crystal	system	method	remark	smallest Al-S separation for Al atoms having 4 neighbors [Å]	max d(Al-S) for CN(Al) = 4 [Å]	smallest In-S separation for In atoms having 6 neighbors [Å]	max d(In-S) for CN(In) = 6 [Å]
1L AlInS3 (α-In2Se3 prototype, bottom→top S-Al-S-In-S)	initialized polar with the tetrahedrally coordinated metal underneath the octahedrally coordinated one, then relaxed	r²SCAN+rVV10	not checked against measurements; another form is lower than the polar one	2.16	2.35	2.50	2.74